Simulation summary

- Ir-Rh-Al compound IrRh4Al5 (#83), tin-on-aluminum substitution (SnAl) (next to 8 Rh), on 1 of 15 sublattice sites: GGA-PBEsol energy of substitution 2.13 eV
- yttrium scandium gallium nitride (Y2ScGaN4) (#166), aluminum-on-yttrium substitution (AlY), on 1 of 8 sublattice sites: PET-MAD-S 1.6+D3(BJ) (machine-learned potential) energy of substitution 1.86 eV
- BiSb3SeTe5 (#8), iodine-on-selenium substitution (ISe), on 1 of 4 sublattice sites: PET-MAD-S 1.6+D3(BJ) (machine-learned potential) energy of substitution 0.30 eV
- Ti3Mo3Al2C4 (P3m1), Nb substituting for Mo (site 3 of 3), 1 in 12: SevenNet-0 (machine-learned potential) energy of substitution -0.40 eV